Computed values

compound; space group; case; theory; Bader charge on a single N atom at 2.8 Å from the defect centre [e]; Bader charge on a single B atom at 3.0 Å from the defect centre [e]; Bader charge on a single B atom at 3.3 Å from the defect centre [e]; Bader charge on a single N atom at 3.3 Å from the defect centre [e]; avg. Bader charge (2 B sites, 3.4 Å from defect center) [e]; Bader charge on a single B atom at 3.5 Å from the defect centre [e]
h-BN; P63/mmc; Si on B's site next to a vacancy of B, at the measured lattice, charge 0; r2SCAN; -2.22; 2.20; 2.22; -2.23; 2.21; 2.22